DFT results

[DFT-HSE06] Ba2CrSbO6 [Fm-3m], +0.75% biaxial strain in the (111) plane: lattice constant a = 8.068 Å, ρ = 6.886 g/cm³, average nearest-neighbor distance = 2.170 Å, distance from barium to the closest atom in its first coordination shell = 2.842 Å, longest Ba bond length in the first coordination shell = 2.863 Å, strain perpendicular to the (111) plane = -0.384 %
[PBEsol+DMFT] Ir2NiAg2 [R-3m]: maximum long-time d-shell magnetic moment in the paramagnetic phase = 0.450 μ_B, highest instantaneous on-site magnetic moment of the d electrons = 1.025 μ_B, mass enhancement m*/m = 1.673
[DFT-HSE06] CsRb3Fe2O4 [Amm2]: net spin moment = 0.8 Bohr magnetons per atom
[DFT-PBEsol] InGaAlVAs4 [Pm], +2.4% uniaxial strain along [100], other dimensions held (remark: without LO-TO splitting): highest Γ-point phonon frequency = 333 cm^-1